Simulation summary

Task: estimate the r2SCAN+rVV10 with HSE06 band edges result for P42/mnm Bi2MgO6(100) on Pca21 ZrO2(100).
Answer: valence offset (film less substrate) -0.401 eV and conduction offset (film less substrate) -4.83 eV

Q: What does r2SCAN+rVV10 with HSE06 band edges give for Zr3GeO8(001) with a FeNi3(100) overlayer (remark: this method failed a lab check: a barrier's change between two metals on one substrate)?
A: The electron barrier is 2.41 eV and the hole barrier is 3.30 eV.

Q: What does r2SCAN+rVV10 give for an AlOCl/MoSi2N4 heterobilayer?
A: The binding energy is 15.2 meV/Å², the spacing is 3.26 Å and the interface dipole is -0.0260 eV.

Task: estimate the r2SCAN with HSE06 band edges result for V on CdZnTe2(001) (remark: this method failed a lab check: a barrier's change between two contacts on one III–V crystal; this method failed a lab check: a barrier's change between two nitrides or other such compounds on Si or Ge).
Answer: electron barrier 0.880 eV and hole barrier 0.597 eV

Task: estimate the HSE06+SOC result for the junction between MgS1−xSex (x = 0.6875) and CdS1−xTex (x = 0.3125), coherently strained to (001)-oriented CdS0.6875Te0.3125.
Answer: electron barrier from the first layer into the second -1.21 eV, hole barrier from the first layer into the second -0.946 eV, calculated first layer's gap 3.46 eV and calculated second layer's gap 1.31 eV

Q: What does r2SCAN+rVV10 with HSE06 band edges give for Fm-3m SrF2(110) on I-42d CuGaS2(101)?
A: The valence offset (film less substrate) is -4.55 eV and the conduction offset (film less substrate) is 2.33 eV.

Q: What does r2SCAN+rVV10 with HSE06 band edges give for Sn(100) on top of SnO2(110) (rutile type)?
A: The electron barrier is -0.269 eV.

Task: estimate the r2SCAN+rVV10 with HSE06 band edges result for SiS2(010) with a MnIr(112) overlayer (remark: this method failed a lab check: a barrier's change between two metals on one substrate).
Answer: electron barrier 2.37 eV and hole barrier 1.51 eV

Task: estimate the r2SCAN+rVV10 with HSE06 band edges result for P-3m1 MgI2(0001) on R-3m RbHoSe2(0001) (remark: 4f levels left out).
Answer: valence offset (film less substrate) -4.04 eV and conduction offset (film less substrate) -2.46 eV

Q: What does r2SCAN with hybrid band edges give for amorphous B2Hf2O7 on 4H-SiC (remark: a learned potential made the glass; this method failed a lab check: barrier for electrons)?
A: The electron barrier is 1.74 eV.

Task: estimate the r2SCAN+rVV10 with HSE06 band edges result for RbLuS2(0001) covered by Ta3N5(001).
Answer: valence offset (film less substrate) -1.93 eV and conduction offset (film less substrate) -2.93 eV

Task: estimate the DFT-r2SCAN result for Zr2Si on Si(111).
Answer: interface energy 0.839 J/m²

Task: estimate the r2SCAN+rVV10 with HSE06 band edges result for hexagonal MoS2(0001) covered by NiBr2(0001).
Answer: valence offset (film less substrate) -1.52 eV and conduction offset (film less substrate) 0.315 eV

Q: What does r2SCAN+rVV10 with HSE06 band edges give for CuInS2(110) covered by ScPdSb(110)?
A: The valence offset (film less substrate) is 1.20 eV and the conduction offset (film less substrate) is 0.408 eV.

Task: estimate the r2SCAN+rVV10 with HSE06 band edges result for CaS(100) covered by LaOF(001).
Answer: valence offset (film less substrate) -1.06 eV and conduction offset (film less substrate) 1.94 eV

Task: estimate the r2SCAN+rVV10 with HSE06 band edges result for BiOF(001) with a Pt(100) overlayer (remark: this method failed a lab check: a barrier's change between two metals on one substrate).
Answer: electron barrier 1.67 eV and hole barrier 2.53 eV